First-principles data

Task: estimate the PBEsol on HSE06 geometries result for a Zn–H defect pair (Zn(Si)–H(i)) in diamond cubic Si (charge 0, spin 1/2, about C1 symmetry, nucleus: Si with 3 Si at 2.32 to 2.36 Å and 1 Zn at 2.37 Å, 4.0 Å from the atom with the most spin) (remark: probably depends on the cell's size).
Answer: N↑ − N↓ in the atom's Voronoi cell 0.080 electrons